Computed values

With DFT (r2SCAN), we obtain for tetragonal RuSbO4 (space group I4_1md, No. 109) a highest magnetic moment on any atom of 0.56 μ_B, a magnetization of 0.00 T and an energetic preference for ferromagnetism over the lowest-lying alternative ordering of -13 meV per magnetic atom.